Simulation summary

According to DFT-r2SCAN, the NaMgCuF6 (11-20) surface (No. 149) (slab thickness = 5.1 Å) (remark: doubtful: the run may have ended in a false, metastable or unconverged electronic or spin state) has an ionization potential of 8.53 eV.
According to HSE06+D3, a two-dimensional (2D) nanosheet of PtSSe (No. 6) (layer count 2) has an ionization potential of 5.81 eV.
According to DFT-PBEsol, the BaHfP2 (11-20) surface (No. 166) (slab thickness = 3.9 Å) has an ionization potential of 3.89 eV.
At the DFT (LDA) level, a sheet of Ag2CdP2S6 shows an ionization potential of 6.30 eV.
At the DFT-HSE06 level, a slab model of the (001) surface of titanium dioxide (thickness ≈ 7 Å) shows an ionization potential of 6.61 eV.
According to N12, the (010) surface of InSb3Se6 (P21/m) (6.1 Å film) has an ionization potential of 4.36 eV.
According to HSE12s, a two-dimensional (2D) nanosheet of Ga2SeS (No. 6) (number of layers: 1) has an ionization potential of 6.58 eV.
At the DFT-HSE06 level, the (100) surface of In4GaP4As (I-4m2) (6.2 Å film) shows an ionization potential of 5.39 eV.
At the DFT-r2SCAN level, the Sr2CuO2Br (11-20) surface (No. 166) (slab thickness = 8.0 Å) shows an ionization potential of 3.28 eV.
According to DFT-r2SCAN, the (11-20) surface of SrSbAsO6 (P312) (7.7 Å film) has an ionization potential of 7.39 eV.
At the r²SCAN+D3(BJ)-ATM level, the Mg2Cd2ZnS5 (1 0 0) surface (No. 44) (slab thickness = 8.0 Å) shows an ionization potential of 6.35 eV.
According to DFT-r2SCAN, the Y2S2Se (0 1 0) surface (No. 71) (slab thickness = 10.7 Å) has an ionization potential of 5.95 eV.
According to mBEEF, the AgAuAl2O4 (11-20) surface (No. 187) (slab thickness = 5.8 Å) has an ionization potential of 4.68 eV.
According to DFT-r2SCAN, a neutral missing O atom (site 2 of 3) in a sheet of copper germanate (30-atom host supercell) (remark: not the ground state; doubtful) has an ionization potential of 6.49 eV.
According to DFT-PBEsol, the silver indium sulfide (1 0 0) surface (No. 33) (slab thickness = 3.5 Å) has an ionization potential of 5.59 eV.
At the DFT-r2SCAN level, the InGa3N2As2 (0 1 0) surface (No. 8) (slab thickness = 7.2 Å) shows an ionization potential of 5.04 eV.
According to DFT (LDA), the BaNbRhO6 (11-20) surface (No. 149) (slab thickness = 10.5 Å) has an ionization potential of 5.89 eV.
According to PBEsol+D3, a two-dimensional (2D) nanosheet of InSb3STe5 (No. 8) (number of layers: 1) (remark: doubtful) has an ionization potential of 5.07 eV.
At the DFT-HSE06 level, the Li3Ba2NbN4 (0 0 1) surface (No. 15) (slab thickness = 19.1 Å) shows an ionization potential of 3.47 eV.
According to mBEEF, a two-dimensional (2D) nanosheet of zirconium tungstate (No. 164) (layer count 2) has an ionization potential of 9.54 eV.
At the HISS level, the InGaS2 (0 1 0) surface (No. 11) (slab thickness = 11.0 Å) shows an ionization potential of 5.31 eV.
According to r²SCAN+D4, the SrCaZnAs2 (1 1 0) surface (No. 36) (slab thickness = 8.2 Å) has an ionization potential of 3.28 eV.
At the PBEsol+D3(BJ) level, a (11-20) film of Cs4KH5 (about 9 Å thick (on the ordered crystal's own axes)) shows an ionization potential of 2.57 eV.
According to DFT (LDA), the (010) surface of Bi2AsS2 (C2/m) (6.1 Å film) has an ionization potential of 5.09 eV.
According to DFT-r2SCAN, a sheet of Sb2Te3 has an ionization potential of 5.13 eV.
At the revTPSS level, the lead sulfite (0 1 0) surface (No. 11) (slab thickness = 10.6 Å) shows an ionization potential of 6.10 eV.
At the HSE12s level, a (11-20) film of KNaGe2As2 (about 8 Å thick, with Li for the outermost Na) (remark: doubtful: the cells may differ in a second way, such as a distortion that only some of them made, so their differences needn't come from the stated change) shows an ionization potential of 3.29 eV.
According to r²SCAN+SOC, the (100) surface of SrTe2 (I4/mcm) (10.4 Å film) has an ionization potential of 4.89 eV.
According to DFT-PBEsol, the BiSO (1 0 0) surface (No. 139) (slab thickness = 3.9 Å) has an ionization potential of 5.26 eV.
At the DFT-r2SCAN level, the CaZnO2 (10-10) surface (No. 152) (slab thickness = 6.3 Å) shows an ionization potential of 4.90 eV.
According to DFT-HSE06, the ThCrS3 (1 0 0) surface (No. 62) (slab thickness = 7.1 Å) (remark: not the ground state) has an ionization potential of 5.24 eV.
According to TASK, the lithium arsenide (0001) surface (No. 194) (slab thickness = 3.9 Å) has an ionization potential of 2.59 eV.